MnCo2Sn3 (Cmmm)
functional: r²SCAN
lowest optical phonon at the zone centre (negative if imaginary): 90.57 cm⁻¹

W2MoPd (P4/mmm)
functional: HSE06
elastic Debye temperature: 321.0 K

trigonal W₂HfO₈ (P3̄m1, No. 164)
functional: HSE06+BSE
binding energy of the lowest direct exciton: 1.352 eV
energy of the lowest bright exciton: 4.086 eV
refractive index at 589 nm with excitons: 1.982

BAl2P2As (P3m1)
functional: r²SCAN
volume: 18.3 Å³/atom

rhombohedral BiMgO₃ (R3̄, No. 148), (101̄0)-plane biaxial strain: +2%, cell clamped out of plane
functional: MACE-MPA-0 (machine-learned potential)
energy relative to the unstrained cell: 9.527 meV/atom
mean in-plane stress, positive in tension: 5.210 GPa

monoclinic Sc₄CO (P2/m, No. 10)
functional: PBEsol
remark: doubtful: the cells may differ in a second way, such as a distortion that only some of them made, so their differences needn't come from the stated change
density of states within about 0.2 eV of the Fermi level: 0.962 states/eV per atom
Drude plasma energy (mean over directions): 2.948 eV
resistivity times mean free path, ρλ (mean over directions): 14.33 10⁻¹⁶ Ω m²

cubic PdLaBa₂O₆ (Fm3̄m, No. 225)
functional: r²SCAN
density of states within about 0.2 eV of the Fermi level: 0.873 states/eV per atom

hexagonal AlRbPH (P6₃mc, No. 186), (0001)-plane biaxial strain: +3%, cell clamped out of plane
functional: PBEsol
energy relative to the unstrained cell: 13.69 meV/atom
mean in-plane stress, positive in tension: 3.217 GPa

rhombohedral Zn₂HgCdS₄ (R3m, No. 160)
functional: r²SCAN
formation energy: -0.73 eV/atom

orthorhombic Mg₂SrSi₂O₇ (Imm2, No. 44)
functional: PBEsol+U
electron effective mass: 0.40 m_e

Cs2SrCaCl6 (Fm-3m)
functional: DD-RSH-CAM
computed smallest direct gap: 8.512 eV

trigonal AlSCl (P3m1, No. 156)
functional: PET-OMAD-S+D3(BJ) (machine-learned potential)
lowest optical phonon at the zone centre (negative if imaginary): 61.66 cm⁻¹

V2Ru (P4/mmm)
functional: LDA
density of states within about 0.2 eV of the Fermi level: 0.851 states/eV per atom

rhombohedral Al₅In₂Sb₇ (R3m, No. 160)
functional: PET-MAD-S 1.6 (machine-learned potential)
remark: without LO-TO splitting
highest zone-center phonon: 320 cm-1

orthorhombic Ni₂CuY₆Mg₃ (Cmmm, No. 65)
functional: r²SCAN
density of states within about 0.4 eV of the Fermi level: 0.693 states/eV per atom
highest zone-centre vibration of the computed cell: 220.2 cm⁻¹
energy of mixing from MgY2Cu and MgY2Ni in the P4/mmm structure: -3.708 meV/atom

L12 CrPd3 (Pm-3m), -1% uniaxial strain along [001]
functional: LDA
magnetic moment: 0.00 μB/atom

Sc2Hf2BiSb (I4mm)
functional: r2SCAN+rVV10
formation energy: -0.63 eV/atom

orthorhombic Al₅GaSb₆ (C222, No. 21)
functional: r²SCAN
lowest optical phonon at the zone centre (negative if imaginary): 63.53 cm⁻¹
mean lattice thermal conductivity at 300 K: 39.50 W/(m K)
mean lattice thermal conductivity at 300 K with a single isotope of each element: 40.46 W/(m K)

trigonal SnCdMgS₃ (P3m1, No. 156), under biaxial strain of -0.5% in the (112̄0) plane
functional: HSE06
volume: 20.8 Å³/atom

BaPt2Zn2 (I4/mmm)
functional: SevenNet-0 (machine-learned potential)
bulk modulus: 83 GPa

monoclinic Al₂GaInP₂Sb₂ (P2, No. 3)
functional: PBEsol
volume: 25.6 Å³/atom

tetragonal CoNiCu₂ (P4/mmm, No. 123)
functional: r²SCAN
remark: doubtful: the cell and its end members may not have kept one structure
energy of mixing from Ni3Co and Cu3Co in the Pm-3m structure: 48.23 meV/atom

La3Cd (Pm-3m)
functional: PBEsol
Drude plasma energy (mean over directions): 4.592 eV
resistivity times mean free path, ρλ (mean over directions): 11.15 10⁻¹⁶ Ω m²

α-AlF₃ (R3̄c, No. 167)
functional: r²SCAN
static dielectric constant: 4.8
experiment: static permittivity = 6